| Compound | Symmetry | Theory | Result |
|---|---|---|---|
| monoclinic ScGa3In2N6 | No. 6 | PET-OMat-S (machine-learned potential) | highest zone-centre vibration of the computed cell 631.6 cm⁻¹ |
| cubic ScIn3N4 | No. 221 | PBE | highest zone-centre vibration of the computed cell 471.3 cm⁻¹; energy of mixing from ScN and InN in the Fm-3m structure 55.40 meV/atom |
| PbB2C2 | I4/mcm | SevenNet-0 (machine-learned potential) | highest zone-centre vibration of the computed cell 1381 cm⁻¹ |
| cubic In4As3P | No. 215 | MACE-MPA-0 (machine-learned potential) | highest zone-centre vibration of the computed cell 288.8 cm⁻¹; energy of mixing from InP and InAs in the F-43m structure -0.410 meV/atom |
| cubic RuSe2 | - | PET-OMat-S (machine-learned potential) | highest zone-centre vibration of the computed cell 266.9 cm⁻¹ |
| cubic BaPbZrSnO6 | No. 216 | SevenNet-l3i5 (machine-learned potential) | highest zone-centre vibration of the computed cell 769.1 cm⁻¹ |
| ZnSe | - | Stillinger-Weber (force field) | highest zone-centre vibration of the computed cell 337.8 cm⁻¹ |
| SiSn | F-43m | BLYP | highest zone-centre vibration of the computed cell 314.7 cm⁻¹ |
| ScGaAlInO6 | R3 | r2SCAN | highest zone-centre vibration of the computed cell 680.3 cm⁻¹; energy of mixing from ScGaAl2O6 and ScGaIn2O6 in the R3 structure 11.74 meV/atom |
| hexagonal RbMgCl3 | No. 194 | PBE | highest zone-centre vibration of the computed cell 368.6 cm⁻¹ |
| VSnO4 | I41md | CHGNet 0.3.0 (machine-learned potential) | highest zone-centre vibration of the computed cell 662.4 cm⁻¹; energy of mixing from VO2 and SnO2 in the P42/mnm structure -10.57 meV/atom |
| InGa2AlP4 | Pm | PBE | highest zone-centre vibration of the computed cell 415.4 cm⁻¹; energy of mixing from Ga3AlP4 and In3AlP4 in the Amm2 structure 16.97 meV/atom |